Simulation summary

Crystal & Space group & Case & Theory & Remark & Result & experimental value \\
\hline
YLa$_5$O$_9$ & No. 157 & - & OFR2 & - & formation enthalpy -3.57 eV/atom & - \\
CuWHf & No. 129 & - & PET-MAD-S 1.6 (machine-learned potential) & - & formation enthalpy -0.11 eV/atom & - \\
ordered Sr$_{0.5}$Ca$_{0.5}$TiN$_2$ & No. 99 & - & r²SCAN & - & orientationally averaged effective hole mass (harmonic average) 0.446 m₀ & - \\
moganite (SiO$_2$) & - & biaxially strained by +1.5% in the (010) plane, cell otherwise fixed & PBEsol & - & lowest zone-center optical phonon frequency (negative if imaginary) 52.41 1/cm; orientationally averaged electronic relative permittivity ε$_r$,∞ 2.424; directionally averaged long-wavelength refractive index 1.557 & unstrained SiO2 (amorphous): electronic permittivity = 2.25; unstrained SiO2 (phase not stated): refractive index = 1.55 (average index) \\
ordered Sn$_{0.5}$Ge$_{0.5}$O$_2$ & No. 119 & under biaxial strain of +1% in the (001) plane & GLLB-SC & - & calculated lowest direct bandgap 3.892 eV & - \\
GaScZnSe$_3$Te & No. 1 & - & PBEsol & - & calculated lowest direct bandgap 1.834 eV & - \\
In$_2$IrLa & No. 63 & - & PBEsol & - & average DOS within approximately ±0.4 eV of the Fermi level 0.518 states/eV per atom & - \\
InCu$_4$Ca & No. 216 & uniaxial strain ε = -1.5% along [001] & v2-sregTM & - & average DOS within approximately ±0.2 eV of the Fermi level 0.467 states/eV per atom & - \\
AgKGeCl$_6$ & No. 216 & - & r²SCAN & without LO-TO splitting & highest Γ-point phonon frequency 333 1/cm & - \\
Ag$_3$Ru$_3$W$_2$ & No. 38 & at the lattice parameters of W$_2$Ru$_3$Ir$_3$ & r²SCAN & - & average nearest-neighbor distance 2.609 Å; average distance from the Ag site to its 12 nearest neighbors 2.731 Å & - \\
Cr$_3$Ta$_4$ & No. 191 & - & PBEsol+DMFT & - & long-time d-shell moment in the paramagnet (maximum over sites) 0.212 μB; instantaneous d-shell moment (maximum over sites) 1.986 μB; quasiparticle mass enhancement factor m*/m$_b$ 1.147 & - \\
CuNa$_4$KO$_2$Se & No. 123 & uniaxial strain ε = -1.5% along [001] & LDA & - & calculated lowest direct bandgap 1.927 eV & - \\